We ran LDA on Mo₄Se₅Te₃ [Pm, no. 6] and found that its calculated largest gap near E_F is 0.688 eV and its calculated E_LUMO − E_HOMO is 0.688 eV.
We ran HSE06 on a neutral Mn vacancy in H2MnAsO5 [C2/c] (36-atom cell) (remark: not the ground state) and found that its calculated largest gap near E_F is 1.365 eV, its calculated E_LUMO − E_HOMO is 1.365 eV, its total spin moment per cell is 9 μB and its largest on-site spin moment is 2.752 μB.